First-principles data

formula	space group	case	theory	remark	net spin moment of the cell [μB]	largest spin moment on one atom [μB]
ZrHf<sub>2</sub>S<sub>4</sub>Se<sub>2</sub>	P-3m1	neutral native Zr interstitial (Zr<sub>i</sub>), calculated in a cell of 36 atoms	OFR2	doubtful	0.440	0.041